DFT results

| Formula | Symmetry | Method | Density of states within about 0.2 eV of the Fermi level [states/eV per atom] | Shear modulus (Hill average) [GPa] | Young's modulus (Hill average) [GPa] | Poisson's ratio (Hill average) | Longitudinal speed of sound in a polycrystal [km/s] | Transverse speed of sound in a polycrystal [km/s] |
|---|---|---|---|---|---|---|---|---|
| BaCu2Ga5 | Immm | PBEsol | 0.336 | 38.83 | 98.10 | 0.263 | 4.165 | 2.361 |